m-Hf0.5Zr0.5O2 (-111) slab in vacuum (P21/c, 5 cation layers), alternating Hf and Zr planes, 4 H2O adsorbed per 44 Å² cell on each surface by r2SCAN+rVV10 (remark: not checked against measurements; some molecules are loosely bound and turn easily; sensitive to the arrangement of H) -> average bond length d of OH with 2 cation neighbors on the lower-vacuum-level side 2.17 Å, avg. Bader charge of 2-fold cation-coordinated OH on the slab face with lower E_vac -0.69 e, mean Bader charge of H2O bound to no cations (at the face with the lower vacuum level) -0.01 e, average bond length of H2O bonded to 1 cation on the surface with the lower vacuum level 2.33 Å, average Bader charge of H2O bonded to 1 cation on the surface with the lower vacuum level 0.01 e
a free-standing (110) film of 4 cation layers cut from tetragonal (P42/nmc) ZrO2, indexed on a 3.6 × 3.6 × 5.2 Å cell, with 2 H2O taken up on each face per 26 Å² cell by r2SCAN+rVV10 (remark: not checked against measurements) -> mean cation–OH bond distance for 2-fold coordinated OH at the surface 2.23 Å, average Bader charge on surface OH groups coordinated to 2 metal atoms -0.69 e
free-standing (110) slab of tetragonal (P42/nmc) HfO2 with 6 cation layers, indexed with a = 3.6 Å, b = 3.6 Å, c = 5.2 Å, coverage of 2 H2O per 26 Å² on each surface by r2SCAN+rVV10 (remark: not checked against measurements; it may have no barrier to the lower form; only metastable) -> mean cation–OH bond distance for 2-fold coordinated OH at the surface 2.20 Å, average Bader charge on surface OH groups coordinated to 2 metal atoms -0.68 e
a free-standing (110) film of 4 cation layers cut from rutile (P42/mnm) TiO2, 2×1 cell, with 4 H2O taken up on each face per 38 Å² cell by r2SCAN+rVV10 (remark: not checked against measurements) -> mean cation–OH bond distance for 2-fold coordinated OH at the surface 2.00 Å, average Bader charge on surface OH groups coordinated to 2 metal atoms -0.63 e, average net Bader charge of surface H2O not coordinated to any cation 0.01 e, mean d(M–H2O) for surface H2O bonded to 1 cation 2.15 Å, average Bader charge of surface H2O bonded to 1 cation 0.02 e